With r²SCAN, we obtain for Al₅RhTh₃ [P-62m] a phonon-limited resistivity at 300 K along the best direction in r2SCAN of 29.73 μΩ cm, a ratio of the highest to the lowest resistivity by direction in r2SCAN of 1.55, a phonon-limited resistivity at 77 K by Ziman's formula in r2SCAN of 6.22 μΩ cm, a rise of the phonon-limited resistivity with temperature at 300 K in r2SCAN of 0.37 % per K, a Drude lifetime of the electrons at 300 K in r2SCAN of 15.8 fs and a plasma energy in r2SCAN of 2.82 eV.
With r²SCAN+rVV10, we obtain for PtGa2Te4 [I4/m] (remark: without LO-TO splitting) a top optical phonon of 236 cm⁻¹.